rev-vdW-DF2 run on free-standing puckered GeS ML with P at one S site (remark: such values missed their lab check) finished: E(+/0) - E_VBM = -0.01 eV, E_CBM - E(+/0) = 1.67 eV, vacuum-referenced (+1/0) charge transition level = -5.17 eV, E(0/-) - E_VBM = 0.69 eV, E_CBM - E(0/-) = 0.96 eV, vacuum-referenced (0/-1) charge transition level = -4.46 eV
DFT-HSE06 run on 4H-SiC in P63mc, Cl on C's site, on the 2b site with 4 Si neighbours at a mean 1.88 Å (remark: the host's gap may be too narrow) finished: E(3+/2+) - E_VBM = 1.81 eV, E_CBM - E(3+/2+) = 1.33 eV, E(0/-) - E_VBM = 2.79 eV, E_CBM - E(0/-) = 0.35 eV
rev-vdW-DF2 run on free-standing puckered GeSe ML with P at one Se site (remark: a carrier spreads over the cell; such values missed their lab check) finished: E(0/-) - E_VBM = 0.37 eV, E_CBM - E(0/-) = 0.82 eV, vacuum-referenced (0/-1) charge transition level = -4.34 eV
DFT-HSE06 run on diamond cubic Si in Fd-3m, Be on Si's site, in its lowest form at each charge finished: E(-/2-) - E_VBM = 0.41 eV, pressure dependence of the (-1/-2) level above EV, d(ET − EV)/dP = -6 meV/GPa, pressure coefficient of EC − ε(-1/-2) = -12 meV/GPa
DD-RSH-CAM run on ferroelectric orthorhombic hafnium(IV) oxide, As_{i} (remark: a lower state may be missing; not converged with the cell's size; this method missed its lab check) finished: E(3+/+) - E_VBM = 3.96 eV, E_CBM - E(3+/+) = 3.14 eV
DFT-r2SCAN run on ordered Hf0.5Zr0.5O2 in Pc, N_{O}–Si_{Hf} pair, ordered alloy, lowest-energy configuration for each charge state (remark: its two charges lie on unlike sites or axes; not checked against measurements) finished: E(2+/-) - E_VBM = 1.41 eV, pressure dependence of the (+2/-1) level above EV, d(ET − EV)/dP = 12 meV/GPa, pressure coefficient of EC − ε(+2/-1) = 1 meV/GPa
DFT-r2SCAN run on wurtzite aluminium nitride, O_{N}–Zn_{Al} pair, ground-state configuration in each charge state (remark: one charge would lose its carrier to a band; not checked against measurements) finished: E(+/0) - E_VBM = -0.01 eV, pressure dependence of the (+1/0) level above EV, d(ET − EV)/dP = 1 meV/GPa, pressure coefficient of EC − ε(+1/0) = 41 meV/GPa
r²SCAN+rVV10 with HSE06 band edges + a hydrogenic model with r²SCAN's band mass run on tellurobismuthite (dibismuth tritelluride), Cl_{Te}, substitutional site 3a, coordination number 6 with Bi ligands, mean bond length at the site 3.27 Å (remark: spin-orbit coupling matters here, and is left out; this method missed its lab check) finished: E(+/0) - E_VBM = 0.84 eV, E_CBM - E(+/0) = 0.00 eV
G₀W₀@r²SCAN + r²SCAN+rVV10 relaxation energies run on hexagonal boron nitride, Si_{i} (remark: a lower state may be missing; the host's gap may be too narrow; not converged with the cell's size; not checked against measurements) finished: E(-/2-) - E_VBM = 5.27 eV
DFT-HSE06 run on Si2N2O (disilicon dinitride oxide) in Cmc21, V_{Si}, total magnetic moment 1 μB for q = +1 and 0 μB for q = 0 finished: E(+/0) - E_VBM = 1.23 eV, E_CBM - E(+/0) = 5.37 eV
r²SCAN with HSE06 band edges + a polaron self-interaction correction run on zircon-type hafnium(IV) silicate, As_{Hf} (remark: may be too deep; a charge may not be stable; the host's gap may be too narrow; this method missed its lab check) finished: E(0/-) - E_VBM = 2.04 eV, E_CBM - E(0/-) = 5.21 eV
r²SCAN+rVV10 run on phosphorus adatom on free-standing single-layer phosphorene (remark: such values missed their lab check) finished: E(+/0) - E_VBM = 0.23 eV, E_CBM - E(+/0) = 0.80 eV, vacuum-referenced (+1/0) charge transition level = -4.96 eV, E(0/-) - E_VBM = 0.98 eV, E_CBM - E(0/-) = 0.05 eV, vacuum-referenced (0/-1) charge transition level = -4.21 eV
r²SCAN+rVV10 with HSE06 band edges run on 2H-tungsten(IV) selenide in P63/mmc, N_{i} (remark: not converged with the cell's size; a lower state may be missing) finished: E(+/0) - E_VBM = 0.13 eV, E_CBM - E(+/0) = 1.38 eV
r²SCAN+rVV10+SOC run on tungsten ad-atom on a single freestanding sheet of 2H-phase WS2 (remark: the same atoms are lower as another defect; such values missed their lab check) finished: E(+/0) - E_VBM = 0.30 eV, E_CBM - E(+/0) = 1.41 eV, vacuum-referenced (+1/0) charge transition level = -5.42 eV, E(0/-) - E_VBM = 1.65 eV, E_CBM - E(0/-) = 0.06 eV, vacuum-referenced (0/-1) charge transition level = -4.08 eV
rev-vdW-DF2 run on P_Se in free-standing monolayer 1T-SnSe2 (remark: one charge is never the lowest in HSE06 (negative U); such values missed their lab check) finished: E(0/-) - E_VBM = 0.36 eV, E_CBM - E(0/-) = 0.35 eV, vacuum-referenced (0/-1) charge transition level = -5.82 eV
DFT-HSE06 run on tetragonal rutile tin(IV) oxide, In_{Sn}–H_{i} pair, ground-state configuration in each charge state (remark: not checked against measurements) finished: E(+/0) - E_VBM = 0.25 eV, pressure dependence of the (+1/0) level above EV, d(ET − EV)/dP = -7 meV/GPa, pressure coefficient of EC − ε(+1/0) = 62 meV/GPa
G₀W₀@r²SCAN + r²SCAN relaxation energies run on rutile germanium(IV) oxide, C_{Ge} (remark: a charge may not be stable; an unsure finite-size correction; the host's gap may be too narrow; the carriers probably lie mostly on the host's atoms; not converged with the cell's size; not checked against measurements) finished: E(4+/3+) - E_VBM = 0.60 eV
DFT-HSE06 run on interstitial O in amorphous In-Zn oxide (In:Zn = 1:1), at a site where it rests at charge 0 as a peroxide ion, with O bonded to Zn at 2.16 Å, In at 2.18 Å, In at 2.30 Å, and O bonded to Zn at 2.16 Å, In at 2.16 Å, In at 2.39 Å (remark: a learned potential made the glass; not checked against measurements, and a related check on crystals missed; one site in one model) finished: E(0/2-) - E_VBM = 1.38 eV
G₀W₀@r²SCAN + r²SCAN relaxation energies run on rock-salt magnesium monoxide, Bi_{Mg} (remark: spin-orbit coupling matters here, and is left out; an unsure finite-size correction; the host's gap may be too narrow; not converged with the cell's size; not checked against measurements) finished: E(3+/2+) - E_VBM = 1.89 eV, E(2+/+) - E_VBM = 2.21 eV
HISS run on beta-trisilicon tetranitride, Fe_{Si}, total magnetic moment 5 μB for q = -1 and 4 μB for q = -2 (remark: this method missed its lab check) finished: E(-/2-) - E_VBM = 3.92 eV, E_CBM - E(-/2-) = 2.71 eV
DD-RSH-CAM run on B20 ruthenium monosilicide, S_{Si} (remark: an unsure finite-size correction; spin-orbit coupling matters here, and is left out; a less sure level; a charge may not be stable; this method missed its lab check) finished: E(2+/+) - E_VBM = 0.21 eV, E_CBM - E(2+/+) = 0.26 eV
DD-RSH-CAM run on alpha-aluminum(III) oxide in R-3c, Cr_{i} (remark: a lower state may be missing; the guest may have taken a host atom's site; less sure for a partly filled d or f shell; the host's gap may be too wide; this method missed its lab check) finished: E(3+/2+) - E_VBM = 5.54 eV, E_CBM - E(3+/2+) = 4.44 eV
DFT-r2SCAN run on wurtzite GaN in P63mc, P on N's site next to interstitial F, in its lowest form at each charge (remark: not checked against measurements) finished: E(3+/+) - E_VBM = 0.36 eV, pressure dependence of the (+3/+1) level above EV, d(ET − EV)/dP = -15 meV/GPa, pressure coefficient of EC − ε(+3/+1) = 51 meV/GPa
DD-RSH-CAM run on rutile magnesium difluoride in P42/mnm, Mo_{Mg} (remark: less sure for a partly filled d or f shell; the carriers may be the host's own; a charge may not be stable; the host's gap may be too wide) finished: E(4+/3+) - E_VBM = 1.84 eV, E_CBM - E(4+/3+) = 12.37 eV, E(3+/2+) - E_VBM = 3.22 eV, E_CBM - E(3+/2+) = 10.98 eV
dielectric-dependent range-separated hybrid r²SCAN run on an adatom of Pt on free-standing monolayer 1T-SnS2 (remark: the defect holds the carrier little better than the perfect sheet does; such values missed their lab check) finished: E(2+/+) - E_VBM = 0.48 eV, E_CBM - E(2+/+) = 3.11 eV, vacuum-referenced (+2/+1) charge transition level = -7.55 eV
G₀W₀@r²SCAN + r²SCAN relaxation energies run on cubic calcium difluoride, As_{i} (remark: a lower state may be missing; an unsure finite-size correction; the host's gap may be too narrow; not converged with the cell's size; not checked against measurements) finished: E(3+/2+) - E_VBM = 5.63 eV
r²SCAN+rVV10+SOC run on Be on In's site in free-standing monolayer InSe (remark: such values missed their lab check) finished: E(+/0) - E_VBM = 0.67 eV, E_CBM - E(+/0) = 1.38 eV, vacuum-referenced (+1/0) charge transition level = -5.57 eV, E(0/-) - E_VBM = 1.01 eV, E_CBM - E(0/-) = 1.04 eV, vacuum-referenced (0/-1) charge transition level = -5.23 eV
rev-vdW-DF2 run on P on Se's site in free-standing monolayer 1T-ZrSe2 (remark: depends on the cell's size; one charge is never the lowest in HSE06 (negative U); such values missed their lab check) finished: E(+/0) - E_VBM = -0.46 eV, E_CBM - E(+/0) = 0.92 eV, vacuum-referenced (+1/0) charge transition level = -6.22 eV
DD-RSH-CAM run on sphalerite zinc monoselenide, Ti_{Zn} (remark: less sure for a partly filled d or f shell; this method missed its lab check) finished: E(+/0) - E_VBM = 1.57 eV, E_CBM - E(+/0) = 1.51 eV; vs measured: ZnSe (F-43m): defect level above the valence band = 1.75 eV (for Ti, donor (0/+), substitutional on cation site)
DFT-HSE06 run on anatase titanium(IV) oxide, Cu_{Ti}, ground-state configuration in each charge state (remark: not checked against measurements) finished: E(-/2-) - E_VBM = 1.67 eV, pressure dependence of the (-1/-2) level above EV, d(ET − EV)/dP = 26 meV/GPa, pressure coefficient of EC − ε(-1/-2) = -27 meV/GPa
DD-RSH-CAM run on ordered PbZr0.5Ti0.5O3 in R3m, Mo_{Zr} (remark: less sure for a partly filled d or f shell; the carriers may be the host's own; a charge may not be stable) finished: E(-/3-) - E_VBM = 3.19 eV, E_CBM - E(-/3-) = 1.19 eV
r²SCAN+rVV10+SOC run on an adatom of Ti on free-standing monolayer PdS2 (pentagonal) (remark: an unsure charge correction; such values missed their lab check) finished: E(-/2-) - E_VBM = 2.18 eV, E_CBM - E(-/2-) = -0.76 eV, vacuum-referenced (-1/-2) charge transition level = -3.57 eV